Relaxed structures from a DFT study of Al(CH3CH(CH2)CH3)3 adsorbed on Al/Sc-terminated Al3Sc(111) precovered with 10.3 Sc per nm²

They can include metastable forms and reference structures, such as a clean host or a free molecule. Learned potentials proposed many of the starting structures, and made any amorphous part.

A slab (Al84Sc49), relaxed in rev-vdW-DF2 with the first 56 atoms held:
133
Lattice="15.3199 0 0 -7.66 13.2674 0 0 0 22.5" pbc="T T F"
Sc 0 0 6
Al 7.66 0 6
Al 2.736 0.948 6
Al 10.396 0.948 6
Sc 5.471 1.895 6
Al 13.131 1.895 6
Al 0.547 2.843 6
Al 8.207 2.843 6
Al 3.283 3.791 6
Sc 10.943 3.791 6
Al -1.641 4.738 6
Al 6.019 4.738 6
Sc 1.094 5.686 6
Al 8.754 5.686 6
Al -3.83 6.634 6
Al 3.83 6.634 6
Al -1.094 7.581 6
Sc 6.566 7.581 6
Al 1.641 8.529 6
Al 9.301 8.529 6
Sc -3.283 9.477 6
Al 4.377 9.477 6
Al -0.547 10.424 6
Al 7.113 10.424 6
Al -5.471 11.372 6
Sc 2.189 11.372 6
Al -2.736 12.32 6
Al 4.924 12.32 6
Al 6.019 0.316 8.364
Al 13.678 0.316 8.364
Al 1.094 1.264 8.364
Sc 8.754 1.264 8.364
Al 3.83 2.211 8.364
Al 11.49 2.211 8.364
Sc -1.094 3.159 8.364
Al 6.566 3.159 8.364
Al 1.641 4.107 8.364
Al 9.301 4.107 8.364
Sc 4.377 5.054 8.364
Al 12.037 5.054 8.364
Al -0.547 6.002 8.364
Al 7.113 6.002 8.364
Al 2.189 6.95 8.364
Sc 9.848 6.95 8.364
Al -2.736 7.897 8.364
Al 4.924 7.897 8.364
Sc 0 8.845 8.364
Al 7.66 8.845 8.364
Al -4.924 9.793 8.364
Al 2.736 9.793 8.364
Al -2.189 10.74 8.364
Sc 5.471 10.74 8.364
Al 0.547 11.688 8.364
Al 8.207 11.688 8.364
Sc -4.377 12.636 8.364
Al 3.283 12.636 8.364
Al 4.376 0.632 10.744
Sc 12.038 0.634 10.748
Al -0.548 1.584 10.744
Al 7.115 1.581 10.745
Sc 2.189 2.529 10.748
Al 9.848 2.527 10.744
Al 4.924 3.479 10.743
Al 12.586 3.476 10.745
Al -0.001 4.423 10.744
Sc 7.661 4.424 10.748
Al 2.738 5.372 10.745
Al 10.395 5.375 10.744
Sc -2.188 6.32 10.748
Al 5.47 6.318 10.744
Al 0.547 7.27 10.744
Al 8.209 7.267 10.745
Al -4.378 8.213 10.744
Sc 3.283 8.215 10.748
Al -1.639 9.163 10.745
Al 6.018 9.165 10.744
Al 1.093 10.109 10.744
Sc 8.755 10.11 10.748
Al -3.83 11.061 10.744
Al 3.832 11.058 10.745
Sc -1.094 12.006 10.749
Al 6.565 12.004 10.744
Al -6.016 12.953 10.745
Al 1.641 12.956 10.744
Sc -0.001 0.004 13.07
Al 7.694 0.048 13.108
Al 2.752 0.903 13.107
Al 10.345 0.962 13.107
Sc 5.47 1.901 13.07
Al 13.167 1.942 13.108
Al 8.223 2.798 13.107
Al 0.497 2.858 13.108
Al 3.317 3.839 13.107
Sc 10.942 3.795 13.071
Al -1.626 4.693 13.107
Al 5.968 4.754 13.107
Sc 1.093 5.691 13.07
Al 8.789 5.733 13.108
Al 3.846 6.589 13.107
Al 11.439 6.649 13.108
Al -1.059 7.629 13.107
Sc 6.564 7.586 13.07
Al 1.591 8.544 13.108
Al 9.317 8.483 13.107
Sc -3.284 9.482 13.07
Al 4.412 9.524 13.108
Al -0.532 10.38 13.107
Al 7.062 10.439 13.107
Al -5.436 11.419 13.107
Sc 2.187 11.377 13.07
Al -2.787 12.335 13.108
Al 4.94 12.275 13.107
Sc 12.042 0.643 15.445
Sc 2.195 2.539 15.445
Sc 7.664 4.433 15.445
Sc -2.183 6.33 15.445
Sc 3.288 8.224 15.446
Sc 8.759 10.12 15.445
Sc -1.09 12.016 15.446
Sc 8.762 1.275 15.502
Sc -1.088 3.172 15.502
Sc 4.384 5.065 15.502
Sc 9.855 6.96 15.502
Sc 0.007 8.858 15.502
Sc 5.478 10.752 15.502
Sc -4.372 12.647 15.502
Sc 0.009 0.014 16.03
Sc 5.483 1.902 16.031
Sc 10.953 3.802 16.031
Sc 1.105 5.695 16.031
Sc 6.576 7.591 16.03
Sc -3.273 9.486 16.031
Sc 2.199 11.382 16.031

A slab (Al84Sc49), relaxed in rev-vdW-DF2 with the first 56 atoms held:
133
Lattice="15.3199 0 0 -7.66 13.2674 0 0 0 22.5" pbc="T T F"
Sc 0 0 6
Al 7.66 0 6
Al 2.736 0.948 6
Al 10.396 0.948 6
Sc 5.471 1.895 6
Al 13.131 1.895 6
Al 0.547 2.843 6
Al 8.207 2.843 6
Al 3.283 3.791 6
Sc 10.943 3.791 6
Al -1.641 4.738 6
Al 6.019 4.738 6
Sc 1.094 5.686 6
Al 8.754 5.686 6
Al -3.83 6.634 6
Al 3.83 6.634 6
Al -1.094 7.581 6
Sc 6.566 7.581 6
Al 1.641 8.529 6
Al 9.301 8.529 6
Sc -3.283 9.477 6
Al 4.377 9.477 6
Al -0.547 10.424 6
Al 7.113 10.424 6
Al -5.471 11.372 6
Sc 2.189 11.372 6
Al -2.736 12.32 6
Al 4.924 12.32 6
Al 6.019 0.316 8.364
Al 13.678 0.316 8.364
Al 1.094 1.264 8.364
Sc 8.754 1.264 8.364
Al 3.83 2.211 8.364
Al 11.49 2.211 8.364
Sc -1.094 3.159 8.364
Al 6.566 3.159 8.364
Al 1.641 4.107 8.364
Al 9.301 4.107 8.364
Sc 4.377 5.054 8.364
Al 12.037 5.054 8.364
Al -0.547 6.002 8.364
Al 7.113 6.002 8.364
Al 2.189 6.95 8.364
Sc 9.848 6.95 8.364
Al -2.736 7.897 8.364
Al 4.924 7.897 8.364
Sc 0 8.845 8.364
Al 7.66 8.845 8.364
Al -4.924 9.793 8.364
Al 2.736 9.793 8.364
Al -2.189 10.74 8.364
Sc 5.471 10.74 8.364
Al 0.547 11.688 8.364
Al 8.207 11.688 8.364
Sc -4.377 12.636 8.364
Al 3.283 12.636 8.364
Al 4.375 0.63 10.746
Sc 12.038 0.633 10.748
Al -0.547 1.583 10.746
Al 7.116 1.58 10.747
Sc 2.19 2.528 10.748
Al 9.847 2.525 10.746
Al 4.924 3.478 10.747
Al 12.587 3.475 10.746
Al -0.002 4.42 10.746
Sc 7.661 4.424 10.749
Al 2.739 5.371 10.746
Al 10.396 5.373 10.747
Sc -2.188 6.319 10.749
Al 5.47 6.316 10.746
Al 0.547 7.269 10.747
Al 8.21 7.266 10.746
Al -4.379 8.211 10.746
Sc 3.283 8.214 10.749
Al -1.638 9.161 10.747
Al 6.018 9.164 10.747
Al 1.092 10.107 10.746
Sc 8.755 10.11 10.749
Al -3.83 11.059 10.747
Al 3.833 11.057 10.747
Sc -1.094 12.005 10.749
Al 6.564 12.002 10.746
Al -6.015 12.952 10.747
Al 1.641 12.955 10.747
Sc -0.001 -0.001 13.074
Al 7.698 0.045 13.108
Al 2.751 0.9 13.107
Al 10.345 0.957 13.108
Sc 5.471 1.894 13.075
Al 13.17 1.94 13.107
Al 8.223 2.795 13.107
Al 0.496 2.852 13.108
Al 3.321 3.835 13.107
Sc 10.942 3.79 13.074
Al -1.626 4.69 13.106
Al 5.967 4.748 13.108
Sc 1.094 5.685 13.074
Al 8.793 5.73 13.108
Al 3.846 6.586 13.106
Al 11.439 6.643 13.108
Al -1.056 7.625 13.108
Sc 6.565 7.58 13.075
Al 1.59 8.538 13.109
Al 9.317 8.481 13.106
Sc -3.283 9.476 13.075
Al 4.416 9.521 13.108
Al -0.531 10.377 13.107
Al 7.062 10.434 13.108
Al -5.433 11.416 13.108
Sc 2.188 11.371 13.075
Al -2.787 12.329 13.108
Al 4.94 12.272 13.106
Sc 12.045 0.642 15.442
Sc 2.196 2.538 15.443
Sc 7.667 4.432 15.443
Sc -2.182 6.325 15.443
Sc 3.291 8.222 15.443
Sc 8.762 10.116 15.443
Sc -1.087 12.014 15.443
Sc 8.763 1.274 15.501
Sc -1.086 3.169 15.5
Sc 4.385 5.065 15.5
Sc 9.857 6.96 15.5
Sc 0.007 8.856 15.501
Sc 5.48 10.752 15.501
Sc -4.369 12.647 15.501
Sc 0.013 0.013 16.042
Sc 5.483 1.909 16.043
Sc 10.951 3.804 16.042
Sc 1.104 5.703 16.042
Sc 6.576 7.596 16.043
Sc -3.27 9.491 16.043
Sc 2.2 11.385 16.043

A slab (Al84Sc49), relaxed in rev-vdW-DF2 with the first 56 atoms held:
133
Lattice="15.3199 0 0 -7.66 13.2674 0 0 0 22.5" pbc="T T F"
Sc 0 0 6
Al 7.66 0 6
Al 2.736 0.948 6
Al 10.396 0.948 6
Sc 5.471 1.895 6
Al 13.131 1.895 6
Al 0.547 2.843 6
Al 8.207 2.843 6
Al 3.283 3.791 6
Sc 10.943 3.791 6
Al -1.641 4.738 6
Al 6.019 4.738 6
Sc 1.094 5.686 6
Al 8.754 5.686 6
Al -3.83 6.634 6
Al 3.83 6.634 6
Al -1.094 7.581 6
Sc 6.566 7.581 6
Al 1.641 8.529 6
Al 9.301 8.529 6
Sc -3.283 9.477 6
Al 4.377 9.477 6
Al -0.547 10.424 6
Al 7.113 10.424 6
Al -5.471 11.372 6
Sc 2.189 11.372 6
Al -2.736 12.32 6
Al 4.924 12.32 6
Al 6.019 0.316 8.364
Al 13.678 0.316 8.364
Al 1.094 1.264 8.364
Sc 8.754 1.264 8.364
Al 3.83 2.211 8.364
Al 11.49 2.211 8.364
Sc -1.094 3.159 8.364
Al 6.566 3.159 8.364
Al 1.641 4.107 8.364
Al 9.301 4.107 8.364
Sc 4.377 5.054 8.364
Al 12.037 5.054 8.364
Al -0.547 6.002 8.364
Al 7.113 6.002 8.364
Al 2.189 6.95 8.364
Sc 9.848 6.95 8.364
Al -2.736 7.897 8.364
Al 4.924 7.897 8.364
Sc 0 8.845 8.364
Al 7.66 8.845 8.364
Al -4.924 9.793 8.364
Al 2.736 9.793 8.364
Al -2.189 10.74 8.364
Sc 5.471 10.74 8.364
Al 0.547 11.688 8.364
Al 8.207 11.688 8.364
Sc -4.377 12.636 8.364
Al 3.283 12.636 8.364
Al 4.389 0.639 10.72
Sc 12.038 0.623 10.73
Al 7.118 1.629 10.731
Sc 2.169 2.504 10.734
Al 9.853 2.575 10.738
Al 4.897 3.492 10.711
Al 5.432 6.338 10.742
Al 5.999 9.148 10.744
Al -1.626 9.159 10.726
Sc 8.768 10.103 10.732
Al -3.782 11.039 10.72
Sc -1.055 12.024 10.704
Al 6.574 11.986 10.712
Al -6.003 12.929 10.717
Al 1.649 12.994 10.722
Al -0.564 1.576 10.821
Al 12.598 3.456 10.822
Al -0.039 4.361 10.773
Sc 7.645 4.483 10.751
Al 2.699 5.369 10.769
Al 10.39 5.417 10.809
Sc -2.183 6.29 10.811
Al 0.543 7.26 10.764
Al 8.247 7.282 10.803
Al -4.374 8.195 10.838
Sc 3.263 8.208 10.783
Al 1.112 10.106 10.767
Al 3.82 11.038 10.756
Al 2.788 0.813 13.031
Al 10.353 1.047 13.028
Al 5.847 4.806 13.038
Al 7.052 10.322 13.038
Al -0.434 10.44 13.035
Al -5.288 11.371 13.009
Al 4.976 12.21 13.009
Al 7.699 0.203 13.056
Sc 5.415 1.991 13.056
Al 8.151 2.908 13.05
Al 3.213 3.81 13.059
Sc 0.995 5.614 13.118
Al -1.017 7.64 13.061
Sc 6.473 7.572 13.102
Sc 2.18 11.531 13.141
Al -2.626 12.403 13.053
Sc 7.734 13.053 13.095
Sc 10.87 3.814 13.192
Sc -3.106 9.576 13.185
Al 13.163 1.775 13.331
Al 0.49 2.658 13.281
Al -1.645 4.497 13.273
Al 8.765 5.841 13.263
Al 3.679 6.688 13.341
Al 11.429 6.722 13.298
Al 9.366 8.573 13.319
Al 4.243 9.441 13.348
Al 1.652 8.575 13.387
Sc 8.684 10.639 15.338
Sc -0.793 12.097 15.339
Sc 11.688 0.149 15.358
Sc 8.892 1.564 15.41
Sc 2.467 2.265 15.398
Sc 7.413 4.438 15.377
Sc -1.993 6.301 15.399
Sc -4.099 12.47 15.416
Sc 4.277 4.795 15.483
Sc -0.525 9.017 15.476
Sc 5.663 10.823 15.451
Sc -0.543 0.944 15.748
Sc 12.395 3.147 15.805
Sc 0.061 4.094 15.763
Sc 10.323 5.549 15.774
Sc 1.802 6.906 15.803
Sc 8.042 7.605 15.752
Sc 4.777 7.876 15.817
Sc -4.223 8.622 15.784
Sc 2.483 10.127 15.807
Sc 5.674 1.728 15.989

A slab (Al84Sc49), relaxed in rev-vdW-DF2 with the first 56 atoms held:
133
Lattice="15.3199 0 0 -7.66 13.2674 0 0 0 22.5" pbc="T T F"
Sc 0 0 6
Al 7.66 0 6
Al 2.736 0.948 6
Al 10.396 0.948 6
Sc 5.471 1.895 6
Al 13.131 1.895 6
Al 0.547 2.843 6
Al 8.207 2.843 6
Al 3.283 3.791 6
Sc 10.943 3.791 6
Al -1.641 4.738 6
Al 6.019 4.738 6
Sc 1.094 5.686 6
Al 8.754 5.686 6
Al -3.83 6.634 6
Al 3.83 6.634 6
Al -1.094 7.581 6
Sc 6.566 7.581 6
Al 1.641 8.529 6
Al 9.301 8.529 6
Sc -3.283 9.477 6
Al 4.377 9.477 6
Al -0.547 10.424 6
Al 7.113 10.424 6
Al -5.471 11.372 6
Sc 2.189 11.372 6
Al -2.736 12.32 6
Al 4.924 12.32 6
Al 6.019 0.316 8.364
Al 13.678 0.316 8.364
Al 1.094 1.264 8.364
Sc 8.754 1.264 8.364
Al 3.83 2.211 8.364
Al 11.49 2.211 8.364
Sc -1.094 3.159 8.364
Al 6.566 3.159 8.364
Al 1.641 4.107 8.364
Al 9.301 4.107 8.364
Sc 4.377 5.054 8.364
Al 12.037 5.054 8.364
Al -0.547 6.002 8.364
Al 7.113 6.002 8.364
Al 2.189 6.95 8.364
Sc 9.848 6.95 8.364
Al -2.736 7.897 8.364
Al 4.924 7.897 8.364
Sc 0 8.845 8.364
Al 7.66 8.845 8.364
Al -4.924 9.793 8.364
Al 2.736 9.793 8.364
Al -2.189 10.74 8.364
Sc 5.471 10.74 8.364
Al 0.547 11.688 8.364
Al 8.207 11.688 8.364
Sc -4.377 12.636 8.364
Al 3.283 12.636 8.364
Al -0.566 1.565 10.744
Al 7.128 1.577 10.724
Sc 2.203 2.52 10.733
Al 4.972 3.458 10.719
Al 0.009 4.404 10.712
Sc 7.699 4.442 10.704
Al 2.752 5.347 10.717
Al 10.404 5.41 10.723
Sc -2.187 6.309 10.73
Al 5.483 6.325 10.719
Al 8.212 7.313 10.729
Sc 3.264 8.191 10.735
Al -4.372 8.26 10.738
Al 5.992 9.179 10.711
Al 6.528 12.024 10.742
Al 4.381 0.612 10.837
Sc 12.017 0.626 10.785
Al 9.867 2.524 10.767
Al 12.574 3.456 10.756
Al 0.533 7.26 10.82
Al -1.625 9.141 10.823
Al 1.056 10.046 10.774
Sc 8.74 10.167 10.751
Al -3.835 11.1 10.807
Al 3.794 11.056 10.77
Sc -1.088 11.975 10.811
Al 1.638 12.945 10.763
Al -5.978 12.966 10.803
Al 0.487 2.74 13.037
Al 8.319 2.854 13.032
Al 3.466 3.789 13.008
Al -1.59 4.628 13.01
Al 3.881 6.501 13.034
Al -3.873 6.728 13.027
Al 6.945 10.49 13.04
Al 7.738 0.055 13.061
Sc 10.931 3.946 13.142
Al 6.124 4.822 13.051
Sc 1.169 5.47 13.096
Al 8.79 5.885 13.055
Sc 6.51 7.675 13.055
Al 9.247 8.589 13.05
Al 4.31 9.498 13.061
Sc 2.091 11.299 13.119
Sc 7.57 13.258 13.103
Sc 5.648 1.993 13.184
Sc -3.352 9.496 13.193
Al 2.801 0.986 13.319
Al 12.999 1.858 13.347
Al -1.06 7.459 13.331
Al 1.587 8.342 13.284
Al -0.546 10.18 13.274
Al -5.458 11.523 13.263
Al -2.794 12.405 13.295
Al 4.777 12.372 13.342
Al 10.407 0.988 13.384
Sc 2.12 3.049 15.335
Sc 7.948 4.508 15.334
Sc 4.649 4.891 15.415
Sc -2.533 5.834 15.357
Sc 9.986 7.243 15.409
Sc 3.568 7.955 15.402
Sc 8.515 10.116 15.377
Sc -0.898 11.984 15.398
Sc 8.237 1.431 15.472
Sc -0.9 3.239 15.451
Sc 5.381 10.482 15.487
Sc 0.557 6.629 15.747
Sc 1.477 0.016 15.754
Sc 13.537 0.291 15.82
Sc 4.534 1.037 15.784
Sc 11.244 2.537 15.804
Sc -1.823 8.831 15.807
Sc 1.16 9.779 15.766
Sc -3.899 11.231 15.771
Sc 2.902 12.587 15.802
Sc 6.771 7.414 15.989

A slab (Al85C12H27Sc49), relaxed in rev-vdW-DF2 with the first 56 atoms held:
173
Lattice="15.3199 0 0 -7.66 13.2674 0 0 0 30" pbc="T T F"
Sc 0 0 6
Al 7.66 0 6
Al 2.736 0.948 6
Al 10.396 0.948 6
Sc 5.471 1.895 6
Al 13.131 1.895 6
Al 0.547 2.843 6
Al 8.207 2.843 6
Al 3.283 3.791 6
Sc 10.943 3.791 6
Al -1.641 4.738 6
Al 6.019 4.738 6
Sc 1.094 5.686 6
Al 8.754 5.686 6
Al -3.83 6.634 6
Al 3.83 6.634 6
Al -1.094 7.581 6
Sc 6.566 7.581 6
Al 1.641 8.529 6
Al 9.301 8.529 6
Sc -3.283 9.477 6
Al 4.377 9.477 6
Al -0.547 10.424 6
Al 7.113 10.424 6
Al -5.471 11.372 6
Sc 2.189 11.372 6
Al -2.736 12.32 6
Al 4.924 12.32 6
Al 6.019 0.316 8.364
Al 13.678 0.316 8.364
Al 1.094 1.264 8.364
Sc 8.754 1.264 8.364
Al 3.83 2.211 8.364
Al 11.49 2.211 8.364
Sc -1.094 3.159 8.364
Al 6.566 3.159 8.364
Al 1.641 4.107 8.364
Al 9.301 4.107 8.364
Sc 4.377 5.054 8.364
Al 12.037 5.054 8.364
Al -0.547 6.002 8.364
Al 7.113 6.002 8.364
Al 2.189 6.95 8.364
Sc 9.848 6.95 8.364
Al -2.736 7.897 8.364
Al 4.924 7.897 8.364
Sc 0 8.845 8.364
Al 7.66 8.845 8.364
Al -4.924 9.793 8.364
Al 2.736 9.793 8.364
Al -2.189 10.74 8.364
Sc 5.471 10.74 8.364
Al 0.547 11.688 8.364
Al 8.207 11.688 8.364
Sc -4.377 12.636 8.364
Al 3.283 12.636 8.364
Al 4.375 0.62 10.745
Sc 12.039 0.622 10.731
Al -0.548 1.588 10.745
Al 7.127 1.584 10.746
Sc 2.198 2.515 10.734
Al 4.915 3.485 10.746
Sc 7.644 4.423 10.733
Sc -2.187 6.319 10.736
Al 5.461 6.315 10.747
Al 8.216 7.264 10.745
Sc 3.292 8.22 10.732
Al 6.018 9.164 10.74
Al 1.089 10.105 10.744
Sc 8.745 10.114 10.732
Al 3.833 11.057 10.741
Sc -1.086 12.02 10.732
Al 6.565 12.002 10.739
Al -6.009 12.945 10.748
Al 1.645 12.964 10.748
Al 9.858 2.541 10.789
Al 12.559 3.468 10.762
Al 0.027 4.43 10.762
Al 10.39 5.344 10.763
Al 2.721 5.373 10.79
Al 0.569 7.248 10.761
Al -4.371 8.241 10.761
Al -1.661 9.182 10.763
Al -3.822 11.043 10.79
Sc 5.472 1.896 13.047
Al -1.599 4.627 12.986
Al 11.372 6.657 12.988
Al -1.015 7.678 12.989
Al 7.689 0.04 13.118
Al 2.751 0.91 13.117
Al 10.344 0.949 13.103
Al 13.172 1.909 13.074
Al 0.514 2.829 13.082
Al 8.209 2.8 13.113
Al 3.324 3.82 13.115
Al 5.977 4.744 13.118
Al 8.762 5.726 13.081
Al 3.856 6.59 13.101
Sc 6.557 7.586 13.067
Al 9.29 8.493 13.072
Al 1.614 8.558 13.073
Al 4.414 9.522 13.11
Al -0.519 10.405 13.078
Al 7.059 10.434 13.108
Al -5.442 11.423 13.104
Sc 2.197 11.379 13.067
Al -2.776 12.342 13.114
Al 4.941 12.271 13.107
Sc 7.66 13.257 13.067
Sc 10.947 3.788 13.361
Sc 1.096 5.692 13.359
Sc -3.288 9.478 13.359
Sc -2.186 6.322 15.091
Sc 12.047 0.685 15.424
Sc -1.113 3.198 15.423
Sc 9.89 6.962 15.422
Sc 3.245 8.197 15.423
Sc -0.01 8.819 15.422
Sc 8.799 10.089 15.422
Sc -1.097 11.948 15.448
Sc 8.78 1.284 15.491
Sc 2.147 2.573 15.451
Sc 7.723 4.453 15.451
Sc 4.362 5.072 15.491
Sc 5.477 10.749 15.511
Sc -4.369 12.622 15.491
Sc 0.016 0.021 16.029
Sc 5.482 1.905 15.982
Sc 6.577 7.585 16.029
Sc 2.189 11.383 16.029
Sc 11.398 4.363 16.677
Sc 0.379 5.808 16.676
Sc -3.016 8.804 16.676
Al -2.186 6.323 17.863
H 11.78 2.829 18.167
H 1.52 6.895 18.176
H -4.538 9.236 18.162
H -0.033 4.751 18.653
H 10.696 5.245 18.659
H -1.901 8.973 18.661
C 11.755 4.943 18.886
C -0.301 5.818 18.886
C -2.693 8.206 18.886
C 11.797 3.422 19.139
C 0.995 6.612 19.145
C -4.031 8.931 19.136
H -1.353 3.17 19.169
H 9.986 7.176 19.173
H 0.126 8.617 19.176
H 9.634 3.208 19.397
H 2.258 4.844 19.405
H -3.138 10.914 19.384
C 13.095 2.968 19.806
C 0.736 7.963 19.813
C 10.247 8.035 19.806
C 10.567 2.939 19.916
H 11.937 5.446 19.853
H -0.829 5.72 19.851
C 2.023 5.786 19.925
H -2.351 7.796 19.853
C -3.837 10.241 19.907
H 10.583 1.845 20.043
H 13.068 1.885 19.999
H 1.687 8.482 20.009
H 9.321 8.6 19.995
H -4.793 10.774 20.03
H 2.963 6.346 20.057
H 13.236 3.484 20.771
H 10.622 7.661 20.772
H 0.217 7.825 20.776
H 10.543 3.404 20.915
H 1.628 5.532 20.922
H -3.423 10.035 20.907

A slab (Al85C12H27Sc49), relaxed in rev-vdW-DF2 with the first 56 atoms held:
173
Lattice="15.3199 0 0 -7.66 13.2674 0 0 0 30" pbc="T T F"
Sc 0 0 6
Al 7.66 0 6
Al 2.736 0.948 6
Al 10.396 0.948 6
Sc 5.471 1.895 6
Al 13.131 1.895 6
Al 0.547 2.843 6
Al 8.207 2.843 6
Al 3.283 3.791 6
Sc 10.943 3.791 6
Al -1.641 4.738 6
Al 6.019 4.738 6
Sc 1.094 5.686 6
Al 8.754 5.686 6
Al -3.83 6.634 6
Al 3.83 6.634 6
Al -1.094 7.581 6
Sc 6.566 7.581 6
Al 1.641 8.529 6
Al 9.301 8.529 6
Sc -3.283 9.477 6
Al 4.377 9.477 6
Al -0.547 10.424 6
Al 7.113 10.424 6
Al -5.471 11.372 6
Sc 2.189 11.372 6
Al -2.736 12.32 6
Al 4.924 12.32 6
Al 6.019 0.316 8.364
Al 13.678 0.316 8.364
Al 1.094 1.264 8.364
Sc 8.754 1.264 8.364
Al 3.83 2.211 8.364
Al 11.49 2.211 8.364
Sc -1.094 3.159 8.364
Al 6.566 3.159 8.364
Al 1.641 4.107 8.364
Al 9.301 4.107 8.364
Sc 4.377 5.054 8.364
Al 12.037 5.054 8.364
Al -0.547 6.002 8.364
Al 7.113 6.002 8.364
Al 2.189 6.95 8.364
Sc 9.848 6.95 8.364
Al -2.736 7.897 8.364
Al 4.924 7.897 8.364
Sc 0 8.845 8.364
Al 7.66 8.845 8.364
Al -4.924 9.793 8.364
Al 2.736 9.793 8.364
Al -2.189 10.74 8.364
Sc 5.471 10.74 8.364
Al 0.547 11.688 8.364
Al 8.207 11.688 8.364
Sc -4.377 12.636 8.364
Al 3.283 12.636 8.364
Al 4.374 0.62 10.745
Sc 12.039 0.622 10.731
Al -0.548 1.589 10.745
Al 7.127 1.584 10.746
Sc 2.198 2.515 10.734
Al 4.915 3.485 10.746
Sc 7.644 4.422 10.733
Sc -2.188 6.319 10.736
Al 5.461 6.315 10.747
Al 8.215 7.264 10.745
Sc 3.292 8.221 10.732
Al 6.017 9.164 10.74
Al 1.089 10.105 10.744
Sc 8.745 10.114 10.732
Al 3.833 11.057 10.74
Sc -1.086 12.02 10.733
Al 6.565 12.002 10.739
Al -6.009 12.945 10.748
Al 1.644 12.964 10.748
Al 9.858 2.541 10.789
Al 12.559 3.468 10.762
Al 0.026 4.431 10.763
Al 10.39 5.344 10.763
Al 2.72 5.373 10.79
Al 0.569 7.248 10.762
Al -4.372 8.241 10.761
Al -1.661 9.182 10.763
Al -3.822 11.043 10.79
Sc 5.472 1.896 13.047
Al -1.6 4.628 12.987
Al 11.372 6.657 12.988
Al -1.016 7.678 12.989
Al 7.689 0.04 13.118
Al 2.751 0.91 13.117
Al 10.344 0.949 13.103
Al 13.172 1.909 13.074
Al 0.514 2.829 13.083
Al 8.209 2.8 13.113
Al 3.324 3.82 13.115
Al 5.976 4.744 13.118
Al 8.762 5.726 13.08
Al 3.856 6.59 13.101
Sc 6.557 7.586 13.067
Al 9.29 8.493 13.072
Al 1.613 8.559 13.074
Al 4.414 9.522 13.11
Al -0.52 10.405 13.079
Al 7.059 10.434 13.108
Al -5.442 11.423 13.104
Sc 2.196 11.379 13.066
Al -2.776 12.342 13.114
Al 4.941 12.271 13.107
Sc 7.66 13.257 13.066
Sc 10.947 3.788 13.362
Sc 1.096 5.692 13.362
Sc -3.288 9.478 13.359
Sc -2.186 6.322 15.093
Sc 12.046 0.685 15.424
Sc -1.113 3.199 15.423
Sc 9.889 6.961 15.422
Sc 3.244 8.197 15.422
Sc -0.012 8.819 15.423
Sc 8.799 10.088 15.422
Sc -1.098 11.948 15.448
Sc 8.78 1.284 15.491
Sc 2.146 2.574 15.451
Sc 7.723 4.453 15.451
Sc 4.362 5.072 15.491
Sc 5.477 10.749 15.511
Sc -4.37 12.621 15.491
Sc 0.015 0.02 16.029
Sc 5.482 1.904 15.982
Sc 6.576 7.585 16.028
Sc 2.189 11.383 16.028
Sc 11.398 4.361 16.677
Sc 0.376 5.81 16.681
Sc -3.02 8.805 16.677
Al -2.191 6.324 17.866
H 11.796 2.828 18.161
H 1.504 6.923 18.164
H -4.551 9.23 18.155
H -0.03 4.765 18.67
H 10.696 5.235 18.665
H -1.918 8.977 18.669
C 11.757 4.938 18.889
C -0.304 5.833 18.892
C -2.707 8.207 18.889
C 11.808 3.417 19.136
C 0.988 6.638 19.139
C -4.05 8.924 19.131
H -1.34 3.177 19.166
H 9.974 7.164 19.155
H 0.108 8.639 19.169
H 9.646 3.187 19.391
H 2.269 4.881 19.395
H -3.168 10.911 19.39
C 13.108 2.968 19.801
C 0.725 7.989 19.805
C 10.227 8.023 19.793
C 10.58 2.922 19.91
H 11.937 5.438 19.858
H -0.829 5.741 19.86
C 2.03 5.823 19.913
H -2.368 7.798 19.858
C -3.867 10.234 19.907
H 10.603 1.827 20.031
H 13.088 1.884 19.99
H 2.966 6.391 20.035
H 1.674 8.514 19.993
H 9.299 8.583 19.977
H -4.826 10.762 20.024
H 13.245 3.481 20.768
H 10.599 7.647 20.76
H 0.213 7.85 20.771
H 10.553 3.382 20.911
H 1.645 5.569 20.914
H -3.458 10.027 20.909
